First-principles data

K2ZnGeO4 (space group Pca21) | r²SCAN | density: 3.84 g/cm³ | energy above competing phases: -24 meV/atom | cohesive energy: 4.18 eV/atom
triclinic Co4(HPO2Cl)(H2PO2)3Cl4·4H2O (space group P1, #1) | r²SCAN+U+rVV10 | density: 2.54 g/cm³ | energy above competing phases: 36 meV/atom
hexagonal SrBeSi (space group P63/mmc, #194) | r²SCAN+rVV10 | density: 3.22 g/cm³ | cohesive energy: 3.89 eV/atom | states at Fermi level: 0.224 per eV per atom
TiMnAl2 (space group P4/mmm) | r²SCAN | density: 4.36 g/cm³ | energy above competing phases: 25 meV/atom | cohesive energy: 4.15 eV/atom | states at Fermi level: 0.66 per eV per atom
monoclinic BiInOF4 (space group P21/c, #14) | r²SCAN+rVV10 | density: 7.25 g/cm³ | cohesive energy: 4.12 eV/atom
cubic Ni4Si7P (space group P-43m, #215) | r²SCAN | density: 4.87 g/cm³ | energy above competing phases: 78 meV/atom | cohesive energy: 4.85 eV/atom | states at Fermi level: 0.30 per eV per atom
trigonal Be4AlC2N (space group P3m1, #156) | r²SCAN | density: 2.73 g/cm³ | energy above competing phases: 70 meV/atom | cohesive energy: 5.40 eV/atom
trigonal Ge3B7As3N7 (space group P-3, #147) | r²SCAN | density: 3.48 g/cm³ | energy above competing phases: 13 meV/atom | cohesive energy: 5.83 eV/atom
trigonal Ga2SiS2 (space group P-3m1, #164) | r²SCAN+D4 | density: 3.58 g/cm³ | energy above competing phases: 23 meV/atom
tetragonal NaSc5Ir4Ag2 (space group P4/mmm, #123) | r²SCAN | density: 9.51 g/cm³ | energy above competing phases: 27 meV/atom | cohesive energy: 5.41 eV/atom | states at Fermi level: 0.27 per eV per atom
rhombohedral GaAlSe3 (space group R3m, #160) | r²SCAN+rVV10 | density: 4.85 g/cm³ | energy above competing phases: 11 meV/atom | cohesive energy: 3.81 eV/atom
rhombohedral Hf2Pb2B (space group R-3m, #166) | r²SCAN | density: 12.14 g/cm³ | cohesive energy: 5.25 eV/atom | states at Fermi level: 0.342 per eV per atom
TiSiO4 (space group Cmcm) | r²SCAN | density: 3.55 g/cm³ | energy above competing phases: 139 meV/atom | cohesive energy: 6.47 eV/atom
antiperovskite La3AlN (space group Pm-3m, #221) | GGA-PBEsol | density: 5.99 g/cm³ | energy above competing phases: -49 meV/atom | states at Fermi level: 0.52 per eV per atom
Ga3AlAs4 (space group I-42m) | r²SCAN | density: 4.88 g/cm³ | energy above competing phases: 3 meV/atom | cohesive energy: 3.43 eV/atom
trigonal PdRhTe2 (space group P-3m1, #164) | r²SCAN | density: 9.20 g/cm³ | energy above competing phases: 52 meV/atom | cohesive energy: 3.88 eV/atom | states at Fermi level: 0.54 per eV per atom